DFT results

Task: estimate the r2SCAN+rVV10 result for the reaction SiF4(g) → SiF3* + F* (dissociative adsorption; the two halves go to the two atoms of one dimer) at whichever two nearby dimer atoms give the lowest path (bare Si and bare Si) on clean Si(001)-2×1 (2.36 nm² cell) (remark: not checked against measurements).
Answer: ΔE_ads before reaction (negative if bound) -0.32 eV and reaction energy from separated reactants to product -1.81 eV

Task: estimate the RPBE//r2SCAN+rVV10 result for the etch step (*O)2SiF2 + H(g) → (*O)SiHF2 + *O• (H• breaking the Si-O back bond, from the Si side; once the site has reacted with 1 HF) on α-cristobalite SiO2(101) with 4.9 single Si-OH groups per nm² (in-plane supercell area: 1.63 nm2) (remark: not checked against measurements).
Answer: adsorption energy of the reactant in the initial state, negative when bound 0.08 eV and reaction energy relative to the separated reactants 1.42 eV

Q: What does rev-vdW-DF2//r2SCAN+rVV10 give for the reaction Si2H6(g) + Cl* → SiH3* + SiH3Cl(g) (exchange with a surface group; the two bonds swap partners) at a surface Ge atom next to Si on Si(001)-(2×1):Cl (2.36 nm² simulation cell) (remark: not checked against measurements)?
A: The ΔE_ads before reaction (negative if bound) is -0.23 eV, the ΔE_rxn from the separated reactants to the separated products is -0.66 eV and the reaction energy excluding product desorption (separated reactants to adsorbed products) is -0.48 eV.